* Y3PSb2(100) surface (I4/mmm, tetragonal), 4.2 Å film: LDA ionization energy 4.3 eV
* Al6W4Ta (Amm2, orthorhombic): PET-OMAD-S (machine-learned potential) highest zone-centre vibration of the computed cell 428.9 cm⁻¹
* AuNi3 (I4/mmm, tetragonal): mBEEF density of states within about 0.4 eV of the Fermi level 1.080 states/eV per atom, spin polarisation near the Fermi level -72.16 %, largest spin moment on one atom 0.749 μB
* Rb2Li4SbBi (Pmm2, orthorhombic), neutral Rb vacancy (site 2 of 2), 32-atom cell, from the pure elements: LDA (remark: doubtful: it includes the strain energy of another functional's geometry) formation energy 1.8 eV
* CaPd2InGa (P4/nmm), (100) surface, 6.5 Å film: r²SCAN surface energy 1.0 J/m²
* Al2Ni2Co, (001)-oriented film, about 7 Å thick (on the ordered crystal's own axes), with Pt for the outermost Ni: HSE calculated band gap 0.0 eV
* TiW2Mn (F-43m), (110) surface, 6.5 Å film: optB86b-vdW work function 4.9 eV
* CoNiSi (Pnma), (001) surface, 3.5 Å film: HISS magnetic moment 0.9 μB per atom
* V5Se4 (I4/m): HSE density of states within about 0.4 eV of the Fermi level 0.447 states/eV per atom
* BiMnSe2Br, (001)-oriented film, about 13 Å thick, with As for the outermost Bi: HSE12 largest spin moment on one atom 4.576 μB
* GST124 (GeSb2Te4) (R3m, rhombohedral): r²SCAN calculated widest gap near the Fermi level 0.273 eV, calculated gap between filled and empty levels 0.273 eV
* Ga3NiCo2(110) surface (P4/mmm, tetragonal), 7.9 Å film: r2SCAN+rVV10 work function 4.8 eV
* LiNaTe(010) surface (Pnma, orthorhombic), 9.1 Å film: HSE calculated smallest direct gap 2.840 eV
* FeNb3Zr2 (R-3m, rhombohedral), substitutional Sc on the Nb site, 8.33% Sc: HISS density of states within about 0.4 eV of the Fermi level 0.616 states/eV per atom
* VCu3Se2Te2 (Cmm2, orthorhombic), substitutional P on the Te site, 1 in 8: r²SCAN substitution energy 0.7 eV
* Ir3Ru3V2 (Pm, monoclinic), neutral Ir vacancy (site 1 of 3), 32-atom cell: SCAN+rVV10 density of states within about 0.4 eV of the Fermi level 0.886 states/eV per atom